DFT results

crystal & functional & remark & reaction energy (each species adsorbed separately) [eV] \\
\hline
I atom transfer from adsorbed SiFI to the Si-terminated NbSi$_2$(10-12) surface, leaving SiF* & r²SCAN+rVV10//rev-vdW-DF2 & not checked against measurements & -1.04 \\